Computed values

r2SCAN+rVV10 run on SiH2(NHtBu)2 adsorbed on Si(111), with one CH3 on each top Si atom, 0.65 intact molecules per nm² (remark: not checked against measurements) finished: adsorption energy E_ads (negative = exothermic) = -0.50 eV
r2SCAN+rVV10 run on initially bare amorphous InGaZnO4, after replacing 6.0 O per nm² by 2 F each, 1.16 nm² cell (remark: one patch of a glass that a learned potential made) finished: valence band edge of the top half of the slab, referenced to the vacuum level = -7.81 eV, E_LUMO − E_vac for the upper half of the slab = -5.51 eV
scalar-relativistic r2SCAN run on free pair of neutral cesium and mercury atoms, sign convention: + for a positive Hg end, state: lowest found finished: μ(R = 2.6 Å) = -7.78 D, μ(R = 2.8 Å) = -8.19 D, μ(R = 3 Å) = 1.23 D, μ(R = 3.25 Å) = 0.53 D, μ(R = 3.5 Å) = -0.02 D, μ(R = 3.75 Å) = -0.43 D
DLPNO-CCSD(T)/CBS//B3LYP-D4 plus ωB97M-V/SMD solvation run on the aqueous cleavage of the Si-Cl bond of SiH(SiH3)2-Cl (a cluster model of silicon after a halogen's etch) by water, 3 further explicit waters, in pure water, associative path (remark: this method missed its lab check; rough, as its top isn't a saddle) finished: activation free energy at 25 °C (largest rise from the reactants or any earlier minimum) = 36.4 kJ mol⁻¹, log10 k (Eyring, per bond, k in s⁻¹, 25 °C, pure water) = 6.4
HSE06 on r2SCAN+rVV10 geometries run on Al/Ta co-doped tetragonal ZrO₂ (P42/nmc) with 3.12% Al and 3.12% Ta on the cation sites, fully relaxed, single Zr₃₀AlTaO₆₄ SQS (remark: the same calculation in r2SCAN+rVV10 missed its lab check) finished: ΔE relative to the polar Pca2_1 phase = 16.6 meV per formula unit
r2SCAN meta-GGA run on monoclinic hafnia in P2₁/c, baddeleyite, a < b < c, β = 100°, uniaxial tensile stress along [10-1] (remark: this method missed its lab check; the functionals may not fail in the same way) finished: ideal tensile strength (first maximum of the true stress) = 17.4 GPa, theoretical strength as a fraction of the modulus of elasticity E = 0.107
HSE06 on r2SCAN geometries run on amorphous oxide with a metal composition of In:Ga:Zn = 2:2:1, O atom (bonded to 3 Ga at 1.82 to 1.91 Å), non-defective cell, melt-quench realization 5 (remark: such values missed their lab check; a learned potential made the glass; the sign means little, as η is near 1) finished: C_Q(¹⁷O) = -2.70 MHz
r2SCAN+rVV10//rev-vdW-DF2 run on the reaction NH2* + NH* → NH3* + N* on N/Ti-terminated TiN(100) (remark: not checked against measurements) finished: energy change of the surface reaction, each species adsorbed on its own = 0.97 eV
r2SCAN+rVV10 run on a free-standing (001) film of 4 cation layers cut from tetragonal (P42/nmc) ZrO2, indexed on a 3.6 × 3.6 × 5.2 Å cell, with 2 H2O taken up on each face per 26 Å² cell (remark: not checked against measurements; the film left that phase as it relaxed, and what it became depends on the search) finished: mean cation Bader charge QB in cation layer 1 from the surface, averaged over the upper and lower faces = 2.72 e, mean cation Bader charge QB in cation layer 2 from the surface, averaged over the upper and lower faces = 2.68 e
harmonic transition-state theory on optB88-vdW//rev-vdW-DF2 run on H atom transfer from adsorbed CH₂OH to the Si-terminated (112) surface of tetragonal WSi₂, leaving CHOH* (remark: the same calculation in rev-vdW-DF2 missed its lab check on barriers) finished: decadic logarithm of the forward rate coefficient in s⁻¹ at 200 °C = -3.1, decadic logarithm of the forward rate coefficient in s⁻¹ at 300 °C = -0.4, decadic logarithm of the forward rate coefficient in s⁻¹ at 400 °C = 1.6
r2SCAN-D4//ωB97X-D3(BJ) run on gas-phase electron-impact dissociative ionization e + AsF₂Br → AsFBr⁺ + F + 2e (remark: not checked against measurements) finished: thermochemical threshold Eth(0 K) = 13.39 eV
ωB97M-V/SMD//B3LYP-D4 run on Ge–Si bond cleavage in GeH(SiH₃)F-SiH₃ (a cluster model of SiGe) by HF₂⁻ in aqueous solution, 3 additional explicit H₂O, etchant at 1 mol L⁻¹, associative reaction path (remark: this method missed its lab check) finished: ΔEel(separated reactants → reactant complex) = -33.9 kJ mol⁻¹, electronic energy change from the separated reactants to the first transition state (forming the Ge-F bond) = -18.1 kJ mol⁻¹, electronic energy of the first intermediate (adduct) relative to the separated reactants = -43.1 kJ mol⁻¹, relative electronic energy of the second intermediate (bond cleaved, new group at the center, separated reactants set to zero) = 88.8 kJ mol⁻¹, electronic energy of the third transition state relative to the separated reactants (Ge-F forms and 2 H transfers) = 90.5 kJ/mol, electronic energy ΔE of the product complex referenced to the free reactants = -67.7 kJ mol⁻¹
rev-vdW-DF2 run on H loss from CH₃OH* to give CH₂OH* and H* on the N-terminated (10-11) facet of epsilon-TaN (remark: not checked against measurements) finished: energy change of the surface reaction, each species adsorbed on its own = -0.66 eV
scalar-relativistic MP2 run on free pair of neutral potassium and yttrium atoms, lowest electronic state found, relative to the separated-atom limit (remark: not checked against measurements) finished: interatomic potential energy U(r) at r = 0.4 Å = 2603.5 eV, interatomic potential energy U(r) at r = 0.45 Å = 1846.5 eV, interatomic potential energy U(r) at r = 0.5 Å = 1350.8 eV, interatomic potential energy U(r) at r = 0.6 Å = 788.1 eV, interatomic potential energy U(r) at r = 0.7 Å = 495.4 eV, interatomic potential energy U(r) at r = 0.8 Å = 321.2 eV
r2SCAN meta-GGA run on Ga–Sc co-doped polar o-phase Hf₀.₅Zr₀.₅O₂ (Pca2_1) with Ga on 3.12% and Sc on 3.12% of cation sites, compensated by vacancies on 1.56% of O sites, stress-free, single Hf₁₅Zr₁₅GaScO₆₃ special quasirandom structure, collective polarization reversal through the nonpolar tetragonal intermediate (remark: not checked against measurements) finished: ferroelectric switching energy barrier = 51.8 meV per formula unit, energy of the switched state relative to the initial state, with the dopant sites unchanged = 30.3 meV per formula unit, ½ΔP on switching, c-axis component = 46.2 μC/cm2
HSE06-D3(BJ)//r2SCAN+rVV10 run on amorphous Al₂O₃ with 7.2 OH/nm², reaction Ru(tmm)(CO)3 → Ru(tmm)(CO)2* + CO (Ru(tmm)(CO)3 = tricarbonyl(trimethylenemethane)ruthenium) at a full inhibitor layer of acetylacetone (enol) (bound by Hacac + OH* → C5H7O2* + H2O; 3.6 per nm²), 1.11 nm² supercell (remark: not checked against measurements; a higher saddle may lie on the way; a surface atom is drawn up, over an unknown barrier; an unconfirmed saddle; one patch of a glass that a learned potential made; the slab has a lower form) finished: transition-state energy relative to the separated reactants = 2.36 eV, transition-state energy relative to the adsorbed state = 2.94 eV, transition-state energy difference between the inhibited and uninhibited surfaces (inhibited − uninhibited, each at its best site) = 1.61 eV
r2SCAN+rVV10 on rescaled rev-vdW-DF2 geometries run on one silver atom incorporated on the cobalt sublattice of CoSi₂ at 0.7 Å below the silicon-terminated (111) face, Ag moves off-site on relaxation (remark: the same calculation in rev-vdW-DF2 missed its lab check on pure metals; the thin clean slab is slightly more stable with its upper planes slid) finished: E_sub (Ag from Ag(s), Co to FM Co(s)) = 1.71 eV, ΔE_seg (this site minus the equivalent site at 3.8 Å depth) = -1.10 eV
rev-vdW-DF2 run on N(CH₃)₂ ligand loss, Al(N(CH₃)₂)Cl₂* → AlCl₂* + N(CH₃)₂*, on the Al/Sc-terminated (111) face of Al₃Sc (remark: this method puts whole depositions too far uphill) finished: energy change of the surface reaction, each species adsorbed on its own = 0.38 eV
transition-state theory on ωB97M-V//r2SCAN+rVV10 run on methylated amorphous SiO2 (a model of SiOCH), with 2.8 Si-CH3 and 1.4 OH per nm², carrying the product of O-H* + RuCpEt(CO)2 → O-RuEt(CO)2* + CpH, H2 adsorbed, 1.45 nm² supercell (remark: not checked against measurements; one patch of a glass that a learned potential made; the adsorbed molecule has a nearly broken bond; the slab may have a lower form) finished: log10 of the molecular desorption rate constant in s⁻¹ at 150 °C = 12.4, log10 of the molecular desorption rate constant in s⁻¹ at 250 °C = 13.0
DD-r2SCAN run on gallium(III) nitride, rhodium atom occupying a gallium lattice site (Rh_Ga), energetically preferred configuration in each charge state (remark: not checked against measurements) finished: relaxation volume in charge state +1 with the Fermi level at the valence band maximum = 3.2 Å3, relaxation volume at charge +1, Fermi level at the bottom of the conduction band = 9.3 Å3, slope of defect formation energy vs. (001) biaxial tensile strain, charge state +1, Fermi level at VBM = -143 meV/%, strain derivative of the defect formation energy for uniaxial stress along [100] (tensile strain positive), charge state +1, EF at the VBM, minimum over defect orientations = -93 meV/%, maximum strain derivative of the defect formation energy over orientations, uniaxial tension along [100], charge state +1, Fermi level at the VBM = -26 meV/%
RPBE on rescaled r2SCAN geometries run on cubic ScAl in Pm-3m, H bound to the Al vacancy (remark: not checked against measurements) finished: log₁₀(N_vac/N_host) for a trapped H fraction of 0.5 at T = 100 °C = -8.4, log₁₀(N_vac/N_host) for a trapped H fraction of 0.5 at T = 400 °C = -4.9, log₁₀(N_vac/N_host) for a trapped H fraction of 0.5 at T = 800 °C = -3.2
r2SCAN-D4//ωB97X-D3(BJ) run on removal of O₂CH from gaseous Pd(O₂CH)₂ to leave Pd(O₂CH) (remark: not checked against measurements) finished: 0 K bond dissociation energy = 3.47 eV
DD-r2SCAN run on gallium(III) phosphide, oxygen atom occupying a phosphorus lattice site (O_P), M_tot = 1 μ_B at q = 0, M_tot = 0 μ_B at q = -1 (remark: one vibration describes it poorly; such values missed their lab check) finished: Huang–Rhys factor S for relaxation in charge state 0 from the geometry of charge state -1 = 72, effective phonon energy ħΩ in charge state 0, along the 0/-1 configuration coordinate = 14 meV, Huang–Rhys factor S for relaxation in charge state -1 from the geometry of charge state 0 = 25, effective phonon energy ħΩ in charge state -1, along the 0/-1 configuration coordinate = 18 meV, emission linewidth at 0 K for hole capture by the -1 charge state = 0.21 eV
ωB97M-V/SMD//B3LYP-D4 run on TS3 (InCl₂(H₂O)-AsH₂ + HF, In–As cleavage path, InAs cluster model, aq.), 3 further explicit waters, etchant at 1 mol/L, a path on which the metal first binds the new group; at this point: In-As breaks (remark: the vibrations don't confirm a saddle) finished: WBI of the In–As bond to the leaving group = 0.10, IAO atomic charge at the In centre = 1.35 e, charge of the departing As atom in the intrinsic atomic orbital basis = 0.15 e
ωB97M-V//ωB97X-D3(BJ) run on gaseous GeCl2, name: germanium dichloride (remark: not checked against measurements) finished: ionization energy (adiabatic) = 10.13 eV, electron affinity (vertical) = 1.13 eV, electron affinity (adiabatic) = 1.42 eV, first VDE of the corresponding monoanion = 1.63 eV
PBEsol on rescaled r2SCAN geometries run on tetragonal molybdenum disilicide in I4/mmm, unsupported 1.13-nm-thick nanosheet with (110) faces, made, slab of 5 atomic layers, ordered N adlayer (5.6 atoms/nm²) on the top surface, 300 K, transport along [1-1-1] (remark: not checked against measurements) finished: ballistic conductance per unit width = 4.24 G₀/nm, specific ballistic conductance Gb/A = 0.291 ×10¹⁵ S/m², conductance per unit cross section relative to bulk in the ballistic limit = 1.87, σ/σ_bulk in the constant relaxation time approximation with τ = τ_bulk = 0.979, ballistic conductance normalised by that of the bare film for the same transport direction = 0.849
optB88-vdW//rev-vdW-DF2 run on the reaction SiClCH3* → SiCH3* + Cl* on Ru(0001) (remark: the same calculation in rev-vdW-DF2 missed its lab check) finished: transition-state energy relative to the adsorbed reactant = 0.05 eV
r2SCAN meta-GGA run on NiAl in Pm-3m, free-standing 1.07 nm thick (111) film, 13 atomic layers, both faces Al-terminated, with 7.1 F atoms/nm² adsorbed in an ordered layer on the top face, 300 K, current along [10-1], by projection on atomic spheres finished: ballistic conductance fraction on the F adatoms = 1.0 %, layer-resolved ballistic conductance fraction (layer 1 from the top, Al plane) = 1.4 %, layer-resolved ballistic conductance fraction (layer 2 from the top, Ni plane) = 14.2 %, layer-resolved ballistic conductance fraction (layer 3 from the top, Al plane) = 1.7 %, layer-resolved ballistic conductance fraction (layer 4 from the top, Ni plane) = 16.0 %, layer-resolved ballistic conductance fraction (layer 5 from the top, Al plane) = 1.4 %
DFT (PBEsol) run on a single Co adatom on Cu(100) under 1.5% of biaxial tension (remark: the same calculation in r2SCAN+rVV10 missed its lab check on metal adatoms) finished: ΔE_ads from the free atom (negative = exothermic) = -3.748 eV
r2SCAN meta-GGA run on amorphous oxide with a metal composition of In:Ga:Zn = 1:1:2, O atom (bonded to 2 In, 1 Ga and 1 Zn; 2.87 Å from the defect) at interstitial H (charge -1; as a hydroxyl; nearest metals Ga at 2.3 Å, Zn at 2.4 Å, Zn at 2.5 Å, Zn at 2.5 Å and In at 3.1 Å) (remark: such values missed their lab check; a learned potential made the glass; it may ionize in a larger cell; metals trap two of the electrons, and in HSE06 such forms are almost never as stable as charge +1) finished: C_Q(¹⁷O) = 1.59 MHz, electric-field-gradient (EFG) asymmetry η = 0.47
r2SCAN+rVV10 run on monoclinic (P21/c) HfO2 with Ca on 3.12% of the cation sites and compensating vacancies on 1.56% of the O sites, clamped to the polar phase's (111) plane at +3% biaxial strain, in its own lowest orientation, one quasi-random Hf31CaO63 cell finished: mean Bader net atomic charge on calcium = 1.57 e, mean Bader net atomic charge on hafnium = 2.72 e, mean Bader net atomic charge on oxygen = -1.36 e
r2SCAN+rVV10 run on wurtzite GaN alloyed with Ca and Ti at 16.7% and 16.7% of the cation sites, respectively, (0001) epitaxial film, -2% biaxial strain, alloy modeled by one Ga₃₂Ca₈Ti₈N₄₈ SQS (remark: not checked against measurements) finished: ε11^S (static, ⊥ c) = 11.26, static dielectric tensor component ε33 at fixed strain = 13.24